Computed values

DFT-HSE06 gives Sr5AgO6 (010) (C2/m, monoclinic) (15.8-Å-thick slab) a work function of 1.81 eV. TM predicts that Sr2MgZn (110) (Fm-3m, cubic) (11.2-Å-thick slab) has a work function of 2.86 eV. DFT-PBEsol predicts that LaYAsSb (11-20) (R3m, rhombohedral) (8.6-Å-thick slab) has a work function of 3.71 eV. HSE12 gives Pt6Ag5 (100) (C2/m, monoclinic) (22.1-Å-thick slab) a work function of 5.27 eV. HSEsol gives the (100) surface plane of Ca2CuO3 (dicalcium cuprate) (Immm, orthorhombic) (8.1-Å-thick slab) a work function of 3.42 eV. DFT-PBEsol gives CaPt2AlSi (100) (P4/nmm, tetragonal) (12.4-Å-thick slab) a work function of 4.01 eV. MVS predicts that TiW2 (001) (I4/mmm, tetragonal) (9.5-Å-thick slab) has a work function of 3.97 eV. DFT-HSE06 predicts that Ag4Cu (110) (C2/c, monoclinic) (8.7-Å-thick slab) has a work function of 4.12 eV. DFT-r2SCAN predicts that the (001) surface of Ti2Fe3Pt4 (C2/m) (23.0 Å film) (remark: doubtful) has a work function of 4.22 eV. vdW-DF-cx predicts that Ba2SrAg (100) (Pnma, orthorhombic) (8.5-Å-thick slab) has a work function of 0.66 eV. DFT-r2SCAN gives Ta3Mo (100) (C2/m, monoclinic) (9.2-Å-thick slab) a work function of 4.74 eV. DFT-r2SCAN predicts that the (100) surface of YPtZnAl2 (I4mm) (8.2 Å film) has a work function of 4.23 eV. DFT-PBEsol predicts that Ca4FeO5 (100) (I4/m, tetragonal) (7.3-Å-thick slab) has a work function of 1.53 eV. DFT-r2SCAN predicts that the (0001) surface of Fe7Ni2 (P-3m1) (21.9 Å film) has a work function of 3.65 eV. DFT-PBEsol predicts that the (10-10) surface plane of Cu5Si (pentacopper silicide) (P-62m, hexagonal) (11.4-Å-thick slab) has a work function of 4.63 eV. DFT-r2SCAN predicts that Mg3RhCu2 (110) (P4/mmm, tetragonal) (8.9-Å-thick slab) has a work function of 4.05 eV. optB88-vdW predicts that WIrCo2 (001) (Cmcm, orthorhombic) (8.3-Å-thick slab) has a work function of 4.98 eV. DFT-r2SCAN predicts that Sc2SnN (11-20) (R-3m, rhombohedral) (6.5-Å-thick slab) has a work function of 3.31 eV. DFT-r2SCAN gives the (11-20) surface of MgV4GaC2 (P-6m2) (7.3 Å film) a work function of 3.63 eV. BLYP predicts that the (10-10) surface of MgLaCu2 (P63/mmc) (11.9 Å film) has a work function of 2.78 eV. DFT-HSE06 gives V5Pd (100) (C2/m, monoclinic) (13.3-Å-thick slab) a work function of 3.97 eV. DFT-PBEsol gives YScAu2Ge2 (11-20) (P3m1, trigonal) (6.5-Å-thick slab) a work function of 4.38 eV. optB86b-vdW gives Cu2PSe4 (101) (I-42m, tetragonal) (9.7-Å-thick slab) a work function of 5.47 eV. rev-vdW-DF2 gives a slab model of the (10-10) surface of CoSn (slab thickness of about 10 Å) a work function of 4.45 eV.